Al2 Ga1 K1 Mg1 P4 (space group R3m, no. 160), temperature: 300 by Boltzmann equation in PET-MAD, on a structure that the potential relaxed and DFT didn't → share of the lattice thermal conductivity that is tunnelling between modes at 300 K by the Boltzmann equation in a learned potential 1.50 %, share of the heat-carrying phonons' scattering that is by four-phonon collisions at 300 K by the Boltzmann equation in a learned potential 10.4 %, free path beyond which half of the heat is carried at 300 K by the Boltzmann equation in a learned potential 28.9 nm, lattice thermal conductivity along a at 300 K by the Boltzmann equation in a learned potential 11.27 W/(m K), lattice thermal conductivity along b at 300 K by the Boltzmann equation in a learned potential 11.27 W/(m K), lattice thermal conductivity along c at 300 K by the Boltzmann equation in a learned potential 2.79 W/(m K)